fcc Ir(100) with 4.2 Cl atoms per nm², deposited at random and annealed, mean of 2 samples, 118 Å² surface cell by LAK + Boltzmann transport (remark: the same calculation in r2SCAN missed its lab check) => diffuse scattering fraction 1 - p (0 for specular scattering) 0.719, surface-scattering contribution to the resistivity–thickness product per surface, thick-film limit 5.40 μΩ cm nm